DFT results

formula  space group  functional  calculated band-gap energy [eV]
LiH2F3  Pnma  HSE06  10.64
C30H12F6N2O2S4  P-1  HSE06  1.74
WPbLiF8  I-4  HSE06  3.12
HfLa2N2Se2  I4/mmm  HSE06  1.75
Al2Pt3  P-3m1  r²SCAN  0.00
NpLiICl4  C2/m  r2SCAN+rVV10  1.25
C2H10AlN  P2_1/c  HSE06  6.33
SrCuVO4(OH)  P212121  r²SCAN  1.45
Pt4Zr2HfSb4  I-42m  HSE06  1.26
BaB2Se4  Cc  HSE06  2.92
RbSbB2O6  Pmn2_1  HSE06  4.84
Hf2ZrGa  P4/mmm  r²SCAN  0.00